compound, method, polycrystalline shear modulus in the Voigt-Reuss-Hill approximation [GPa], Hill Young's modulus E_H [GPa], C11 [GPa], C12 [GPa], C44 [GPa], Hill-averaged Poisson ratio
half-Heusler BiPtDy, MACE-MPA-0 (machine-learned potential), 35.78, 95.14, 150.0, 64.57, 31.79, 0.330